First-principles data

Formula	Space group	System	Theory	Remark	Result
rhombohedral Ag$_3$Sc$_3$ZrS$_8$	No. 166	-	r2SCAN meta-GGA	without LO-TO splitting	highest phonon wavenumber at q = 0 (without LO–TO splitting) 312 cm⁻¹
cubic Cd$_3$ZnSe$_4$	No. 215	-	r2SCAN meta-GGA	-	300 K energy gap at the r²SCAN+rVV10 level 1.04 eV
monoclinic yttrium chloride (YCl$_3$)	No. 12	at 300 K	r2SCAN+rVV10	-	intragrain lattice thermal conductivity along a for a grain size of 100 nm 1.1 W m⁻¹ K⁻¹; lattice contribution to the thermal conductivity along b within one grain of size 100 nm 1.1 W m⁻¹ K⁻¹; κ$_L$ ∥ c (within one 100 nm grain) 0.52 W m⁻¹ K⁻¹
tetragonal LuBi$_2$O$_4$Cl	No. 123	-	r2SCAN meta-GGA	-	closest Bi–O contact distance 2.22 Å; closest Lu–O contact distance 2.34 Å; closest Bi–Cl contact distance 3.37 Å